DFT results

compound; symmetry; case; theory; calculated bandgap energy [eV]; experimental value
ordered Hf0.75Zr0.25O2; #121; -; HSE06@PBE; 6.36; -
B2 NiAl; Pm-3m; -0.75% biaxial strain in the (111) plane; GGA-PBEsol; 0.00; unstrained NiAl (CsCl structure, Pm-3m): band gap = 0 eV (metallic, no gap)
theta-aluminum oxide; -; -2% (001) biaxial strain; HSE06@PBE; 6.51; unstrained Al2O3 (θ, C2/m): band gap = 7.4 eV
YSc3AlN5; R3m; -; GGA-PBEsol; 0.00; -